First-principles data

In4Ba9N in I4/m, tetragonal, (110) facet, Ba termination above In / DFT (r2SCAN) / γ_surf 0.4 J m-2
zinc tin diphosphide (ZnSnP2) in P-4m2, tetragonal, (100) facet, half a layer of SnP termination above ZnP / DFT (r2SCAN) / γ_surf 0.9 J m-2
V5Sb4 in I4/m, tetragonal, (100) facet, Sb termination above V / DFT (r2SCAN) / γ_surf 0.8 J m-2
Al4Mo2Yb in I4/mmm, tetragonal, (100) facet, 2 Al termination above YbMo2 / DFT (r2SCAN) / γ_surf 2.0 J m-2